Computed values

r2SCAN predicts that ordered Hf0.5Zr0.5S3 (space group Pm, No. 6) has a nz of 2.304, a na of 2.699 and a refractive index nb (E ∥ b) of 2.841.
r2SCAN predicts that BaBi2SnS6 (space group R3, No. 146) has a refractive index n⊥ for polarisation normal to c of 3.073 and a n (E ∥ c) of 3.064.
r2SCAN predicts that CaSbF5 (space group Cc, No. 9) has a RI for light linearly polarised in the direction θ = 53° (from z), φ = 180° (from x) of 1.494, a refractive index nb (E ∥ b) of 1.544 and a RI for light linearly polarised in the direction θ = 37° (from z), φ = 0° (from x) of 1.554.
r2SCAN predicts that AgCu2VSe4 (space group P-42m) has a refractive index n⊥ for polarisation normal to c of 2.714 and a n (E ∥ c) of 2.572.
r2SCAN predicts that Sc3GaO6 (space group Cmc21) has a na of 2.087, a refractive index nb (E ∥ b) of 2.070 and a n (E ∥ c) of 2.121.
r2SCAN gives SrAlSiH (space group P3m1, No. 156) a refractive index n⊥ for polarisation normal to c of 3.475 and a n (E ∥ c) of 3.118.
r2SCAN predicts that Ti3O3N2 (space group Cm, No. 8) has a RI for light linearly polarised in the direction θ = 85° (from z), φ = 180° (from x) of 2.576, a RI for light linearly polarised in the direction θ = 5° (from z), φ = 0° (from x) of 2.787 and a refractive index nb (E ∥ b) of 3.038.
r2SCAN gives SrCa2WN4 (space group Pmn21, No. 31) a na of 2.161, a refractive index nb (E ∥ b) of 2.138 and a n (E ∥ c) of 2.166.
r2SCAN gives BaBr2F8 (space group I-4, No. 82) a refractive index n⊥ for polarisation normal to c of 1.624 and a n (E ∥ c) of 1.518.
r2SCAN and r2SCAN+rVV10 gives NaBaBi (space group P-62m, No. 189) a refractive index n⊥ for polarisation normal to c of 3.071 and a n (E ∥ c) of 3.114.
r2SCAN and r2SCAN+rVV10 predicts that Mg2CdZn2Se5 (space group Imm2) has a na of 2.343, a refractive index nb (E ∥ b) of 2.318 and a n (E ∥ c) of 2.328.
r2SCAN and r2SCAN+rVV10 predicts that Tl3SbS3 (space group R3m, No. 160) has a refractive index n⊥ for polarisation normal to c of 3.090 and a n (E ∥ c) of 2.860.
r2SCAN predicts that In2SeS2 (space group I41md) has a refractive index n⊥ for polarisation normal to c of 2.208 and a n (E ∥ c) of 2.152.
r2SCAN gives SnP3O9 (space group P312, No. 149) a refractive index n⊥ for polarisation normal to c of 1.533 and a n (E ∥ c) of 1.592.
r2SCAN gives γ-CaP2O6 (space group Cc) a RI for light linearly polarised in the direction θ = 5° (from z), φ = 180° (from x) of 1.577, a RI for light linearly polarised in the direction θ = 85° (from z), φ = 0° (from x) of 1.581 and a refractive index nb (E ∥ b) of 1.589. When CaP2O6 (phase not stated) is measured, the refractive index is 1.595 (at 589 nm, in the basal plane, uniaxial form).
r2SCAN gives ordered YAgTe1.5S0.5 (space group Cm, No. 8) a nz of 3.004, a na of 3.081 and a refractive index nb (E ∥ b) of 3.118.